Calculated properties

compound	symmetry	functional	atomic volume [Å³/atom]
Rb2UBr6	Fm-3m, no. 225	r2SCAN	37
PbHgSSe	P2/m	r2SCAN	25